Calculated properties

PBEsol on HSE06 geometries gives Co in an interstitial position (Coᵢ) in monoclinic HfO₂ in #14 (q = +3, S = 1, ~Ci) (remark: another electronic state than HSE06's) a net spin on all the Co atoms of 1.58 electrons, a net spin on all the Hf atoms of 0.01 electrons and a net spin on all the O atoms of 0.42 electrons.
hybrid DFT (HSE06) gives Co on In's site in bixbyite In2O3 in Ia-3 (charge 0, spin 2, on the In site with 6 O at a mean 2.18 Å, about S6 symmetry) a net spin on all the Co atoms of 3.23 electrons, a net spin on all the In atoms of 0.02 electrons and a net spin on all the O atoms of 0.75 electrons.